DFT (PBE) run on 2H-silicon carbide in P63mc, +1.2% biaxial strain in the (10-10) plane finished: calculated minimum direct energy gap = 3.923 eV [experimental value: unstrained SiC (cubic, F-43m): smallest direct gap = 6.0 eV (300 K)]